Crystal; Theory; Result
Σ19(116) GB of Cu with C_i (site 1) + C_i (site 3) + C_Cu (loose site) in a 2× cell; DFT-r2SCAN; "segregation energy per defect -0.823 eV; excess volume 0.533 Å; specific resistance 0.4568 fΩ m²"
substitutional B on Ge site 5 in plane 1 of the Si0.5Ge0.5/amorphous Ti0.50(Si,Ge)0.50 interface (4 Ti and 2 Ge neighbors, wide sample 9); a tunnelling model on r²SCAN (VASP, relaxed); log10 of the contact resistivity in Ω cm² -9.21
Σ5(310) Mo grain boundary with B at interstitial site 1 and Cl at the loose substitutional site; PET-MAD (a learned potential); "segregation energy per defect -2.26 eV; boundary energy -2.96 J/m²; excess volume 1.62 Å"
the insertion of BCl into H3Si-SiCl3; ωB97M-V (PySCF); "insertion barrier 39.86 kJ/mol; reaction energy -222.68 kJ/mol; singlet-triplet gap of the attacker 253.31 kJ/mol"
As hopping along Si⁰-Si²⁺-O at a Si(001)/SiO2 interface, model A (entry 32: Si-Si 2.36 Å, Si-O-Si 142°) at -7.5% strain; PET-MAD (a learned potential); "formation energy relative to the atom in crystalline Si 3.31 eV; energy change in the hop 0.818 eV"
Si migration along O-Si⁴⁺-O at the Si(001)/SiO2 interface (model A, around site 16, Si-O-Si angles 140° and 162°); DFT-HSE06; "formation energy relative to the atom in crystalline Si 2.78 eV; energy change in the hop 1.15 eV; migration barrier 2.30 eV"
Al_Si in the film at the a-Ti0.33Si0.67/Si interface (sample 1, site 6, neighbors: 5 Ti, 3 Si); r²SCAN (VASP, relaxed); "segregation energy from the bulk -1.03 eV; shift of the electron barrier -0.0133 eV; volume added by the dopant 6.08 Å³"
H3Ge-OH bond activation by insertion of SiCl2; OrbMol (a learned potential, on PBE0 structures); "binding energy of the complex 69.92 kJ/mol; insertion barrier -25.35 kJ/mol; reaction energy -226.98 kJ/mol"
oxygen on a monolayer of Al on Zn on Al(111) at -4.9% strain; PET-MAD (a learned potential); "O adsorption energy at 1/4 ML -5.27 eV; O adsorption energy from 1/4 to 1/2 ML -5.43 eV; O adsorption energy from 1/2 to 1 ML -5.54 eV; upright O vibration at 1/4 ML 448 cm⁻¹"
Al for Si in the film (site 7, with 5 Ti, 2 Ge and 1 Si as neighbours) at a contact of amorphous Ti0.50(Si,Ge)0.50 on Si0.5Ge0.5, sample 3; PET-MAD (a learned potential, unrelaxed); segregation energy from the bulk 0.175 eV
oxygen on Pt(111) at -3% strain; r²SCAN (our DFT code, free layers: 2, k points: 12, layers: 4); "O adsorption energy at 1/4 ML -0.906 eV; O adsorption energy from 1/4 to 1/2 ML -0.618 eV; O adsorption energy from 1/2 to 1 ML 1.43 eV; change in work function at 1/4 ML 0.08 eV; upright O vibration at 1/4 ML 496 cm⁻¹"
a Σ3 twist (110) grain boundary in Mo with O in hole 2, in a 3-fold cell; PET-MAD (a learned potential); "segregation energy per defect -1.20 eV; boundary energy 0.38 J/m²; excess volume 0.131 Å"
Σ = 7 (123) boundary in Mo with C inserted into interstice 1; PET-MAD (a learned potential); "segregation energy per defect -1.54 eV; boundary energy 0.41 J/m²; excess volume 0.245 Å"
O2 on 1 ML V/Ru(0001) at an oxygen coverage of 1/4 ML; PET-MAD (a learned potential); "O2 dissociation barrier 0.00 eV; O2 dissociative adsorption energy -11.8 eV"
Si(0)-Si(III)-O hop of B at a rough interface between (001)-oriented silicon and SiO2 (entry 58, 2.32 Å Si-Si bond, 168° Si-O-Si angle); PET-MAD (a learned potential); "energy change in the hop -0.216 eV; migration barrier 2.14 eV"
Ga_Si in the film at the a-Ti0.50Si0.50/Si interface (sample 8, site 13, neighbors: 6 Ti, 1 Si); DFT-r2SCAN; "volume added by the dopant 2.51 Å³; energy left once the dopant is taken out 0.0019 eV; volume change left once the dopant is taken out, in size 0.024 Å³"
a Σ5(310) grain boundary in Cu with S in hole 1; LDA (SIESTA, on a learned potential's structure, basis: double-ζ polarised, mesh ang: 28, transmission mesh ang: 130); specific resistance 0.8903 fΩ m²
In-on-Si defect in atomic layer 2 (site 4, next to 4 Si atoms) of the Si/amorphous Ti0.50Si0.50 junction, sample 24; PET-MAD (a learned potential, unrelaxed); segregation energy from the bulk -0.251 eV
Se-on-Si defect in atomic layer 2 (site 1, next to 4 Si atoms) of the Si/amorphous Ti0.50Si0.50 junction, sample 1; r²SCAN (our DFT code, unrelaxed); "segregation energy from the bulk -1.06 eV; shift of the electron barrier -0.272 eV"
(21-30) ruthenium grain boundary; r²SCAN (our DFT code, on a learned potential's structure); specific resistance 0.5865 fΩ m²
chemisorbed O on 1 ML Ru/Pt(111) after dosing 25 L of O2 at 450 K; the mean of r²SCAN and BEEF-vdW; "adsorption energy of the last O atoms -2.27 eV; mean O adsorption energy -2.71 eV"
reaction in which H2(HO)Si–CF2CF3 eliminates C2F4; OrbMol (a learned potential, on PBE0 structures); "barrier 2.072 eV; reaction energy 0.060 eV"
Sn_Si defect coordinated to 1 Ti and 4 Si at site 4 in plane 2 of Si/a-Ti0.62Si0.38 junction sample 2; PET-MAD (a learned potential, unrelaxed); segregation energy from the bulk -0.44 eV
O2 on Rh(111) at -2% strain, with oxygen at 1/2 ML; the mean of r²SCAN and BEEF-vdW; "O2 dissociation barrier 0.71 eV; O2 dissociative adsorption energy -0.959 eV; work function before O2 arrives 6.48 eV"